Within PBEsol on r²SCAN+rVV10 geometries, a periodic stack of TiO<sub>2</sub> and ZrO<sub>2</sub> (001) layers sharing one rutile lattice (layers alternately 3 and 3 cation planes thick, stress-free, space group Amm2, a ≤ b in the ideal rutile setting) (remark: this method missed its lab check) is found to have an optical permittivity along a of 5.91, an optical permittivity along b of 5.91 and an optical permittivity along c of 6.77.
Within RPBE//rev-vdW-DF2, Al(N(CH3)2)2Cl adsorbed on Al-terminated θ-CuAl2(001) (remark: the same calculation in rev-vdW-DF2 missed its lab check) is found to have an adsorption energy (negative if bound) of -1.32 eV and a formation energy (against Al(s), CH4(g), NH3(g), HCl(g) and H2(g)) of 1.87 eV.
Within r²SCAN + T-matrix and Boltzmann transport, a Sb<sub>Ga</sub> center in 3C-GaP (charge state +2, free-carrier scattering neglected, defect concentration 1 × 10²⁰ cm⁻³) (remark: this method missed its lab check on dopants that give free carriers; the defect's scattering is probably a little low) is found to have a reduction of the lattice thermal conductivity at 300 K of 45 % and an added thermal resistivity at 300 K of 7.8 m K/kW.
Within r²SCAN, the (H<sub>i</sub>–O<sub>i</sub>) defect complex in quartz (SiO<sub>2</sub>) (space group P3<sub>2</sub>21) (net spin moment: 1 μB for charge 0, 0 μB for charge -1, metastable defect configuration for charge 0) (remark: this method missed its lab check) is found to have a transition level above valence band (0/-1) of 1.81 eV and a transition level below conduction band (0/-1) of 4.80 eV.
Within r²SCAN on r²SCAN+rVV10 geometries, a Cl atom (bonded to 3 Mo of the surface) of the adsorbed product of the step BCl3 → BCl2* + Cl* on bare Mo(110) (coverage 0.89 per nm²) (remark: the product may have lower forms) is found to have a Bader charge of Cl (ground state) of -0.65 e, a Bader charge of Cl (with the core hole, counting its charge) of -0.12 e and an adsorbate's gain of Bader electrons with the core hole (which overstates the charge transfer) of 0.51.
an adlayer of atomic Cl on Si-terminated NiSi2(111) (1.15 nm² cell) was studied in RPBE//rev-vdW-DF2 (remark: not checked against measurements; the surface itself rearranges; may be far too high, as forms that rebuild the surface were set aside), where its mean formation energy per adsorbate (12.2 per nm², against Cl2(g)) equals -0.99 eV and its mean formation energy per adsorbate (13.0 per nm², against Cl2(g)) equals -0.81 eV.
Within rev-vdW-DF2, SiH<sub>2</sub>Cl on Si-terminated Mo<sub>3</sub>Si(110) is found to have a net Bader charge on the adsorbate of -0.37 e, a work function change on adsorption (one adsorbate per 1.35 nm²) of 0.34 eV and a highest harmonic wavenumber of the adsorbate of 2093 cm-1.
the reaction SiBr2Cl2* → SiBr2Cl* + Cl* on Si-terminated tetragonal WSi2(112) was studied in harmonic transition-state theory on r²SCAN+rVV10//rev-vdW-DF2 (remark: the same calculation in rev-vdW-DF2 missed its lab check on barriers; a lower path, on which other bonds change too, may exist), where its log10 of the forward rate constant in s⁻¹ (200 °C) equals 4.2, its log10 of the forward rate constant in s⁻¹ (300 °C) equals 5.9, its log10 of the forward rate constant in s⁻¹ (400 °C) equals 7.0, its log10 of the backward rate constant in s⁻¹ (300 °C, per site at unit coverages) equals -9.3 and its log10 of the reaction probability per collision from the gas (300 °C) equals -7.1.
An O atom (bonded to 1 In and 2 Ga; 3.46 Å from the defect) at an O vacancy holding one H (charge +1; as H on metal; the missing O was bonded to 1 In and 3 Ga; nearest metals Ga at 2.1 Å, Ga at 2.1 Å, In at 2.2 Å, Ga at 2.4 Å and Ga at 3.2 Å) in amorphous In-Ga mixed oxide with a molar In-to-Ga ratio of 1:2 was studied in r²SCAN (remark: not checked against measurements; a learned potential made the glass; without the cell's charged background, about 0.2 eV higher per unit of positive charge; with the core hole its sign may differ), where its initial-state O 1s binding-energy shift (relative to its element's mean in the defect-free film) equals 0.09 eV and its initial-state O 1s binding-energy shift (relative to the same atom without the defect) equals 0.00 eV.
Within scalar-relativistic r²SCAN, an isolated pair of neutral Rb and Tc atoms (lowest electronic state found, spin-unrestricted) (remark: the basis may hold a barely bound electron too tightly) is found to have a net number of unpaired spins (0.35 Å apart) of 2.
The etch step CH3Cl(g) → CH3 (on 1 O) + Cl (on 1 Ti) (CH3Cl breaking its C-Cl bond) on clean rutile TiO<sub>2</sub>(110) surface (in-plane supercell area: 1.15 nm2) was studied in transition-state theory on RPBE//r²SCAN+rVV10 (remark: not checked against measurements; sensitive to the slab's thickness), where its log10 of the rate of crossing the barrier in s⁻¹ (from the gas at 1 Torr, per free site, 25 °C) equals -34.2, its log10 of the rate of crossing the barrier in s⁻¹ (from the gas at 1 Torr, per free site, 250 °C) equals -18.8 and its log10 of the rate of crossing the barrier in s⁻¹ (from the gas at 1 Torr, per free site, 600 °C) equals -10.4.
Within LAK on r²SCAN geometries, a Ga atom (bonded to 5 O and 1 H; to 5 O without the defect; 1.97 Å from the defect) at interstitial H (charge -1; as H on metal; nearest metals Ga at 1.6 Å, Ga at 2.0 Å, Zn at 2.6 Å, Zn at 3.1 Å and In at 3.3 Å) in amorphous 2:1:3 indium-gallium-zinc oxide (remark: such values missed their lab check; a learned potential made the glass; usually not the lowest form at this charge) is found to have a quadrupole coupling C_Q of ⁷¹Ga of 19.3 MHz.